First-principles data

At the mBJ level, CrO$_{12}$W$_3$ [#8] (under 5 GPa pressure) shows a theoretical bandgap energy of 1.66 eV.
At the r2SCAN+rVV10 level, AlGaN$_3$Sc [#156] (+5.4% shear deformation between [0001] and [11-20]) shows a theoretical bandgap energy of 1.58 eV.
According to DFT (PBEsol), Ga$_3$La$_4$ [#148] has a theoretical bandgap energy of 0.00 eV.
At the WC level, Rh2CoAs [I4/mmm] shows a theoretical bandgap energy of 0.00 eV.
According to r2SCAN meta-GGA, AuAsO2 [C2/m] has a theoretical bandgap energy of 1.19 eV.
According to evGW0@r2SCAN, ordered NaPt$_2$Se$_{0.5}$S$_{2.5}$ [#8] has a theoretical bandgap energy of 1.84 eV.
At the PBE0@PBE level, monoclinic AlNbO4 [C2/m] shows a theoretical bandgap energy of 6.28 eV.
According to v2-sregTM, In5N3As2 [R3m] has a theoretical bandgap energy of 0.00 eV.
At the evGW0@r2SCAN level, Li3BiO4 [I-43m] (on the lattice of Li3NbO4) shows a theoretical bandgap energy of 4.04 eV.
According to HSE06 hybrid DFT, AgAu$_2$CuIn$_4$Te$_8$ [#38] (+1% equibiaxial strain in (001)) has a theoretical bandgap energy of 0.33 eV.
At the GW (G₀W₀@LDA) level, GaHS [#1] shows a theoretical bandgap energy of 3.41 eV.
According to rMS-RPBEl, MgNi$_4$Ti$_3$ [#166] has a theoretical bandgap energy of 0.00 eV.
According to BLYP+U+SOC, LaLuMg$_2$ [#225] has a theoretical bandgap energy of 0.00 eV.
At the HSE06 hybrid DFT level, InPPd$_2$Zr$_2$ [#122] shows a theoretical bandgap energy of 0.72 eV.
According to DFT (PBEsol), Al2TeO6 [P-31m] (+3% biaxial strain in the (11-20) plane, other dimensions held) has a theoretical bandgap energy of 1.03 eV.
At the vdW-DF-cx level, PbSSeSn [#6] shows a theoretical bandgap energy of 0.75 eV.
According to DFT-LDA, ordered K$_{1.5}$Na$_{0.5}$AuAs [#6] (under 8 GPa pressure) has a theoretical bandgap energy of 0.42 eV.
At the evGW0@r2SCAN level, silver tetrachloroaurate (AgAuCl$_4$) [#12] shows a theoretical bandgap energy of 3.12 eV.
According to HSE06 hybrid DFT, Sc4PdNi3 [R-3m] has a theoretical bandgap energy of 0.00 eV.
At the r2SCAN meta-GGA level, Mg$_2$ScZr$_2$ [#139] shows a theoretical bandgap energy of 0.00 eV.
According to HSE06 hybrid DFT, inverse perovskite Ca$_3$OSn (-1.5% equibiaxial strain in (110)) has a theoretical bandgap energy of 0.32 eV.
According to PBEsol+DMFT, O$_8$SrV$_3$ [#11] has a theoretical bandgap energy of 0.60 eV.
At the SOGGA level, K2Li4Ac2BiSb3 [Cm] (on the lattice of Rb2Li4Ac2BiSb3) shows a theoretical bandgap energy of 0.60 eV.
According to HSE06 hybrid DFT, In2Al3AsP4 [R3m] (-0.8% biaxial strain in the (0001) plane) has a theoretical bandgap energy of 1.36 eV.
According to HSE06 hybrid DFT, CdHgMgSe$_3$ [#20] (constrained to the MgCdHgS$_3$ lattice) has a theoretical bandgap energy of 2.24 eV.
At the DFT (PBEsol) level, AgCu$_2$O$_4$ [#10] shows a theoretical bandgap energy of 0.00 eV.
At the HSE06 hybrid DFT level, CSi5 [R32] (-0.5% biaxial strain in the (0001) plane) shows a theoretical bandgap energy of 0.78 eV.
At the HSE06 hybrid DFT level, Ca2VCrF10 [P-1] (at 6 GPa) shows a theoretical bandgap energy of 3.69 eV.
According to r2SCAN meta-GGA, HfN$_4$Ti$_2$V [#160] (+3% equibiaxial strain in (0001), other strain components zero) has a theoretical bandgap energy of 0.00 eV.
According to GW (G₀W₀@HSE06), C$_3$Y$_4$ [#220] (under 1.5 GPa pressure) has a theoretical bandgap energy of 1.03 eV.
At the r2SCAN-L level, Co$_7$Ti [#225] (remark: doubtful) shows a theoretical bandgap energy of 0.00 eV.
At the HSE06 hybrid DFT level, CdGeK$_2$ [#63] shows a theoretical bandgap energy of 0.43 eV.